Simulation summary

Formula & System & Method & Remark & Result \\
\hline
gaseous Hf(OH)2 & name: dihydroxohafnium & ωB97M-V//ωB97X-D3(BJ) & - & Hf 5d share of the extra electron's orbital in the relaxed anion 96 %; root-mean-square radius of the extra electron's orbital in the relaxed anion 1.6 Å \\
gaseous HfCp2H2 & name: bis(cyclopentadienyl)dihydridohafnium & ωB97M-V//ωB97X-D3(BJ) & - & Hf 5d share of the extra electron's orbital in the relaxed anion 64 %; C 2p share of the extra electron's orbital in the relaxed anion 30 %; share of the extra electron's orbital in the relaxed anion that lies outside the free atoms' occupied shells 5 %; root-mean-square radius of the extra electron's orbital in the relaxed anion 2.1 Å \\
gaseous HfEt(NMe2)2 & name: bis(dimethylamido)(ethyl)hafnium & ωB97M-V//ωB97X-D3(BJ) & more diffuse functions might bind the anion more & Hf 5d share of the extra electron's orbital in the relaxed anion 52 %; Hf 6s share of the extra electron's orbital in the relaxed anion 33 %; share of the extra electron's orbital in the relaxed anion that lies outside the free atoms' occupied shells 8 %; root-mean-square radius of the extra electron's orbital in the relaxed anion 2.5 Å \\
gaseous HfOBr2 & name: dibromooxohafnium & ωB97M-V//ωB97X-D3(BJ) & - & Hf 5d share of the extra electron's orbital in the relaxed anion 51 %; Hf 6s share of the extra electron's orbital in the relaxed anion 39 %; share of the extra electron's orbital in the relaxed anion that lies outside the free atoms' occupied shells 7 %; root-mean-square radius of the extra electron's orbital in the relaxed anion 1.8 Å \\
gaseous Hf(OiPr)2 & name: diisopropoxohafnium & ωB97M-V//ωB97X-D3(BJ) & - & Hf 5d share of the extra electron's orbital in the relaxed anion 97 %; root-mean-square radius of the extra electron's orbital in the relaxed anion 1.6 Å \\
gaseous HfCp(NMe2) & name: (cyclopentadienyl)(dimethylamido)hafnium & ωB97M-V//ωB97X-D3(BJ) & - & Hf 5d share of the extra electron's orbital in the relaxed anion 77 %; C 2p share of the extra electron's orbital in the relaxed anion 12 %; Hf 6s share of the extra electron's orbital in the relaxed anion 6 %; root-mean-square radius of the extra electron's orbital in the relaxed anion 1.8 Å \\
gaseous HfF2(NMe2)2 & name: bis(dimethylamido)difluorohafnium & ωB97M-V//ωB97X-D3(BJ) & the ion is at best metastable & Hf 5d share of the extra electron's orbital in the relaxed anion 40 %; Hf 6s share of the extra electron's orbital in the relaxed anion 36 %; N 2p share of the extra electron's orbital in the relaxed anion 7 %; share of the extra electron's orbital in the relaxed anion that lies outside the free atoms' occupied shells 12 %; root-mean-square radius of the extra electron's orbital in the relaxed anion 2.0 Å \\
gaseous HfF(NH2) & name: amidofluorohafnium & ωB97M-V//ωB97X-D3(BJ) & - & Hf 5d share of the extra electron's orbital in the relaxed anion 90 %; share of the extra electron's orbital in the relaxed anion that lies outside the free atoms' occupied shells 9 %; root-mean-square radius of the extra electron's orbital in the relaxed anion 1.7 Å \\